DFT results

At the DFT-HSE06 level, PuNaO2 in C2/c, No. 15 shows a calculated least direct gap of 2.01 eV.
According to DFT-HSE06, Cu2MnGeS4 in Pmn21 has a calculated least direct gap of 2.06 eV. In experiments on Cu2MnGeS4 (Pmn21), the band gap is 1.9 eV.